Computed values

r²SCAN gives TiMoRu$_2$P$_2$ [P2$_1$/m] a heat of formation of -0.8 eV atom⁻¹. r²SCAN predicts that BaCdO$_2$ [Pnma] has a heat of formation of -2.1 eV atom⁻¹. r²SCAN predicts that MgMo$_2$Ga$_4$ [I4/mmm] has a heat of formation of -0.1 eV atom⁻¹. r²SCAN predicts that Ca2MgZn2 [P4/mbm] has a heat of formation of -0.2 eV atom⁻¹. r²SCAN+U predicts that Cu$_3$VO$_4$ [I-42m] has a heat of formation of -1.3 eV atom⁻¹. r²SCAN+rVV10 gives ordered LaSb$_{0.5}$P$_{0.5}$ [R-3m] a heat of formation of -1.6 eV atom⁻¹. GGA-PBE gives KLaCu4 [P6/mmm] a heat of formation of 0.0 eV atom⁻¹. r²SCAN gives AgScS$_2$ [Cm] a heat of formation of -1.4 eV atom⁻¹. vdW-DF-cx predicts that ordered ZnTe$_{0.5}$Se$_{0.5}$ [P-4m2] has a heat of formation of -0.5 eV atom⁻¹. r²SCAN+rVV10 predicts that Sr$_2$InN [Cmcm] has a heat of formation of -0.7 eV atom⁻¹. r²SCAN gives ZrGa$_2$Al [I-4m2] a heat of formation of -0.5 eV atom⁻¹. Measurements on Sb2Se3 (Pnma) find a formation enthalpy of -128.7 kJ/mol, or -0.2668 eV/atom (298.15 K, weighted average of two determinations, calorimetry). r²SCAN+rVV10 predicts that antimonselite (Sb$_2$Se$_3$) has a heat of formation of -0.3 eV atom⁻¹. Measurements on K2MoO4 (C2/m) find a formation enthalpy of -1498.7 kJ/mol, or -2.219 eV/atom (298 K). r²SCAN gives K$_2$MoO$_4$ [Pnma] a heat of formation of -2.3 eV atom⁻¹. HSE gives LaGaBr$_4$Cl$_2$ [P2] a heat of formation of -1.6 eV atom⁻¹. vdW-DF-cx predicts that Ba₂IrI₂ [P-3m1] has a heat of formation of -0.6 eV atom⁻¹. r²SCAN+rVV10 predicts that TiTaSe4 [Cm] has a heat of formation of -1.0 eV atom⁻¹. r²SCAN predicts that chalcopyrite CaGeN$_2$ has a heat of formation of -0.8 eV atom⁻¹. r²SCAN gives LaSmThAl$_6$ [R3m] a heat of formation of -0.5 eV atom⁻¹. r²SCAN predicts that LaPaO4 [I41/amd] has a heat of formation of -4.0 eV atom⁻¹. r²SCAN+rVV10 gives CuCdI$_3$ [P-31m] a heat of formation of -0.5 eV atom⁻¹. In the lab, NaOH (Cmcm) shows a formation enthalpy of -425.61 kJ/mol (298.15 K). r²SCAN+rVV10 predicts that NaOH [P21] has a heat of formation of -1.5 eV atom⁻¹. r²SCAN predicts that CsRbBa$_2$F$_6$ [P2$_1$/m] has a heat of formation of -3.6 eV atom⁻¹. r²SCAN predicts that Co$_2$ZnGa [I4/mmm] has a heat of formation of -0.1 eV atom⁻¹. r²SCAN+rVV10 predicts that Ti$_4$Re$_2$Hg [P4/nmm] has a heat of formation of -0.3 eV atom⁻¹. r²SCAN gives Y$_2$ThCu$_4$ [Immm] a heat of formation of -0.2 eV atom⁻¹. r²SCAN gives La$_6$Sc$_3$Ni$_6$H [R-3] (no spin) a heat of formation of -0.3 eV atom⁻¹. r²SCAN predicts that Na$_3$YH$_2$O$_2$ [R-3m] has a heat of formation of -1.6 eV atom⁻¹. r²SCAN predicts that Gd$_3$Pd [Pnma] has a heat of formation of -0.4 eV atom⁻¹. r²SCAN+rVV10 gives Ta$_2$Sb [P4/nmm] a heat of formation of -0.1 eV atom⁻¹. r²SCAN+rVV10 predicts that wurtzite BeTe [P6$_3$mc] has a heat of formation of -0.5 eV atom⁻¹. r²SCAN predicts that Na$_2$SrO$_2$ [P-3m1] has a heat of formation of -2.0 eV atom⁻¹. r²SCAN+rVV10 predicts that CsKS$_3$ [Cmc2$_1$] has a heat of formation of -1.0 eV atom⁻¹.